First-principles data

With MACE-MPA-0 (machine-learned potential), we obtain for CuTlF3 in Pm-3m a bulk modulus of 67 GPa.

With r2SCAN, we obtain for GaIn2BN4 in I-42m a bulk modulus of 191 GPa.

With PET-MAD-S 1.6 (machine-learned potential), we obtain for Cs2TeAt6 in I4/mmm a bulk modulus of 7 GPa.

With PBEsol, we obtain for Y2Pt3PdSn2 in P3m1 a bulk modulus of 139 GPa.

Calculations on Cu5Ag2 in R-3m with SevenNet-l3i5 (machine-learned potential) yield a bulk modulus of 125 GPa.

Calculations on Sn2SSe in R3m with rVV10 yield a bulk modulus of 31 GPa.

With PET-OMat-S (machine-learned potential), we obtain for NiRu2W3 in P4/mmm a bulk modulus of 269 GPa.

Calculations on Mg5Eu in P6/mmm with PBEsol yield a bulk modulus of 32 GPa.

With PET-MAD-S 1.6 (machine-learned potential), we obtain for IrCu3Al3 in R3m a bulk modulus of 130 GPa.

With SevenNet-l3i5 (machine-learned potential), we obtain for Mg3Pb3S2Se4 in P-3m1 a bulk modulus of 56 GPa.

With PET-OMat-S (machine-learned potential), we obtain for AgPd6Pt in P4/mmm a bulk modulus of 164 GPa.

With SevenNet-l3i5 (machine-learned potential), we obtain for Co3MoSi2 in P4/mmm a bulk modulus of 325 GPa.

Calculations on NiRhP in P4/nmm with PBEsol yield a bulk modulus of 252 GPa.

Calculations on Pb6SiGeO2 in P4/mmm with PBEsol yield a bulk modulus of 63 GPa.

With SevenNet-l3i5 (machine-learned potential), we obtain for CdZn4SeTe4 in Imm2 a bulk modulus of 45 GPa.

With r2SCAN, we obtain for Ru5MnSi4 in P4/mmm (remark: not the ground state) a bulk modulus of 250 GPa.

With PET-OMat-S (machine-learned potential), we obtain for Hf3RuCoSi4 in Cm a bulk modulus of 166 GPa.

With PBEsol, we obtain for NiCu in Pmma (lattice fixed to that of CuPt) a bulk modulus of 57 GPa.

Calculations on Rh2MnMg in Fm-3m (lattice fixed to that of MgTaRh2) with PET-OMat-S (machine-learned potential) yield a bulk modulus of 83 GPa.

With GAM, we obtain for Sc4GeTe3 in Pm-3m a bulk modulus of 57 GPa.

With MACE-MPA-0 (machine-learned potential), we obtain for GaTi3N in Cmcm a bulk modulus of 145 GPa.

Calculations on V4BaO9 in Pmmn with CHGNet 0.3.0 (machine-learned potential) yield a bulk modulus of 84 GPa.

Calculations on ZrSn3S4Se4 in P2/m with PET-MAD-S 1.6+D3(BJ) (machine-learned potential) yield a bulk modulus of 35 GPa.

Calculations on Cu6SrF8 in R-3 with PET-MAD-S 1.6 (machine-learned potential) yield a bulk modulus of 78 GPa.

With MACE-MPA-0 (machine-learned potential), we obtain for Be3Hg2Se3Te2 in Cm a bulk modulus of 57 GPa.

With PBEsol, we obtain for Cr2Cu2Sr2TeS5 in Pm a bulk modulus of 62 GPa.

Calculations on InAg2Gd2 in P4/mbm (lattice fixed to that of Gd2Ni2In) with r2SCAN yield a bulk modulus of 153 GPa.

Calculations on SbInO3 in Cm with MACE-MPA-0 (machine-learned potential) yield a bulk modulus of 63 GPa.

With PBEsol, we obtain for cubic perovskite ZrBaO3 a bulk modulus of 163 GPa.

With SevenNet-0 (machine-learned potential), we obtain for TaMn2CoO6 in P1 a bulk modulus of 121 GPa.

Calculations on Cu2Al5Ru in P-6m2 with PET-OMat-S (machine-learned potential) yield a bulk modulus of 103 GPa.

With HSE06, we obtain for Pt5Gd2Si2 in P4/mmm a bulk modulus of 161 GPa.